Calculated properties

With r2SCAN, we obtain for orthorhombic Rb4Ta5W10N20 in No. 38 a calculated band gap of 0.00 eV.
With r2SCAN, we obtain for rhombohedral Ca3Hf5Zr2N10 in No. 166 a net magnetic moment of 0.00 μB/atom.